Task: estimate the r²SCAN result for Ca6RuPd2 [P-62m].
Answer: density 3.92 g/cm3, energy relative to competing phases 98 meV atom⁻¹, E_coh 3.28 eV atom⁻¹ and DOS(EF) 0.48 per eV per atom

Q: What does r²SCAN give for Lu₂₀Pa₃HfZrAl₁₅C₃₂ [P1]?
A: The density is 8.85 g/cm3, the energy relative to competing phases is 26 meV atom⁻¹, the E_coh is 6.33 eV atom⁻¹ and the DOS(EF) is 0.03 per eV per atom.

Q: What does r²SCAN give for Ba6CdNi2W3O18 [P-3m1]?
A: The density is 7.69 g/cm3, the energy relative to competing phases is 5 meV atom⁻¹ and the E_coh is 5.88 eV atom⁻¹.

Task: estimate the r²SCAN result for Sr14Ni7O27 [P3].
Answer: density 5.45 g/cm3, energy relative to competing phases 4 meV atom⁻¹ and E_coh 5.07 eV atom⁻¹

Task: estimate the r²SCAN result for Ag₂AlO₂ [R-3m].
Answer: density 7.79 g/cm3, energy relative to competing phases 53 meV atom⁻¹, E_coh 4.70 eV atom⁻¹ and DOS(EF) 0.07 per eV per atom

Q: What does r2SCAN+rVV10 give for InBrF₂ [P3₂21]?
A: The density is 5.28 g/cm3, the energy relative to competing phases is 98 meV atom⁻¹ and the E_coh is 3.58 eV atom⁻¹.

Q: What does r²SCAN give for Sm₃NiAl₃Si₂ [P-62m]?
A: The density is 6.05 g/cm3 and the DOS(EF) is 0.474 per eV per atom.

Q: What does r²SCAN give for K₂LaSb₃O₁₀ [P23]?
A: The density is 5.49 g/cm3, the energy relative to competing phases is 33 meV atom⁻¹ and the E_coh is 4.66 eV atom⁻¹.

Task: estimate the r²SCAN result for BiPdO₂ [P2₁/m].
Answer: density 8.96 g/cm3, energy relative to competing phases 179 meV atom⁻¹, E_coh 3.80 eV atom⁻¹ and DOS(EF) 0.21 per eV per atom

Task: estimate the r²SCAN result for RaYPd4Ge2Si2 [P4/mmm].
Answer: density 7.77 g/cm3, E_coh 4.67 eV atom⁻¹ and DOS(EF) 0.488 per eV per atom

Task: estimate the r2SCAN+rVV10 result for KHf₁₂B₁₆Bi₇ [P3m1].
Answer: density 10.85 g/cm3, energy relative to competing phases 54 meV atom⁻¹, E_coh 6.32 eV atom⁻¹ and DOS(EF) 0.18 per eV per atom

Q: What does r2SCAN0 give for Mg15PtO16 [P42/mmc]?
A: The density is 4.43 g/cm3 and the energy relative to competing phases is 759 meV atom⁻¹.